{"compound": "ZnSn(BO3)2", "space_group": "R-3", "method": "r2SCAN+rVV10", "bulk modulus [GPa]": 176}
{"compound": "Li2InGaTe4", "space_group": "I-4", "method": "r2SCAN+rVV10", "bulk modulus [GPa]": 30}
{"compound": "K24Mg3HgI32", "space_group": "Pm-3m", "method": "r2SCAN+rVV10", "modulus of elasticity in shear [GPa]": 7, "E [GPa]": 17}
{"compound": "Y23Fe8SbO48", "space_group": "P1", "system": "(010) facet, slab: large", "method": "the study of adsorption in HSE06 (starting from r2SCAN's structures)", "remark": "on one of two sides that nearly tie", "energy of hydrogen adsorption with the Heyd–Scuseria–Ernzerhof (HSE06) functional [eV]": -0.28}
{"compound": "tetragonal ZrOS", "space_group": "P4/nmm", "method": "HSE", "net magnetic moment μ [Bohr magnetons per atom]": 0.00}
{"compound": "Sc3Zr6Ga2Ge6Te", "space_group": "Pmmn", "method": "r2SCAN+rVV10", "density [g/cm³]": 6.56, "energy above the convex hull of competing phases [meV/atom]": 29, "cohesive energy per atom [eV/atom]": 5.46, "electronic density of states at the Fermi level N(E_F) [per eV per atom]": 0.39}
{"compound": "Ti2GeSeS4", "space_group": "P21/m", "system": "(10-1) surface", "method": "r²SCAN", "E_vac − E_F [eV]": 5.29}
{"compound": "La6Mg23", "space_group": "Fm-3m", "method": "r²SCAN", "ΔH_f [eV/atom]": -0.11}